DFT results

RbCd2BO3BrCl (space group R3)
functional: SevenNet-l3i5 (machine-learned potential)
heat of formation: -1.68 eV/atom

magnesium mercury zinc telluride Mg$_{2}$HgZn$_{2}$Te$_{5}$ (space group R3m, rhombohedral)
functional: PET-OMat-S (machine-learned potential)
heat of formation: -0.56 eV/atom

Cs$_{2}$Li$_{2}$Cd$_{2}$Se$_{3}$S (space group C2, monoclinic)
functional: PBEsol+D3
remark: doubtful: it includes the strain energy of another functional's geometry
heat of formation: -1.11 eV/atom

CaIn2PbI3Br3 (space group P1)
functional: PET-OMat-S (machine-learned potential)
heat of formation: -1.13 eV/atom

HfTaCSb (space group P-6m2, hexagonal)
functional: HSE06 hybrid DFT
heat of formation: -0.66 eV/atom

BaAlZn$_{2}$ intermetallic (space group Fm-3m, cubic)
functional: WC
heat of formation: -0.04 eV/atom

cadmium scandium indium oxide CdScInO$_{4}$ (space group Imma, orthorhombic)
functional: DFT (PBEsol)
heat of formation: -2.18 eV/atom

Sc2S2Te (space group P-3m1)
functional: DFT (PBEsol)
heat of formation: -1.65 eV/atom

InAl$_{2}$P$_{2}$As (space group Cm, monoclinic)
functional: r2SCAN meta-GGA
heat of formation: -0.59 eV/atom

YRh2Sn (space group I4/mmm)
functional: optB88-vdW
heat of formation: -0.70 eV/atom

Zn2GeSiN4 (space group I-4)
functional: DFT-LDA
heat of formation: -0.86 eV/atom

Pb2Hg2Se3Te (space group R3m)
functional: DFT (PBEsol)
heat of formation: -0.18 eV/atom

fluorite-type silica
functional: DFT (PBEsol)
heat of formation: -1.76 eV/atom
observed: SiO2 (alpha quartz, P3121): formation enthalpy = -910.94 kJ/mol

tantalum aluminum carbide Ta$_{2}$AlC (space group R3m, rhombohedral)
functional: RPA@r2SCAN
heat of formation: -0.59 eV/atom

Co$_{3}$Al$_{2}$Ga intermetallic (space group P-3m1, trigonal)
functional: DFT-LDA
remark: doubtful: it includes the strain energy of another functional's geometry
heat of formation: -0.58 eV/atom

strontium platinum oxide Sr$_{2}$PtO$_{4}$ (space group Cmmm, orthorhombic)
functional: HSE06 hybrid DFT
remark: doubtful: it includes the strain energy of another functional's geometry
heat of formation: -1.93 eV/atom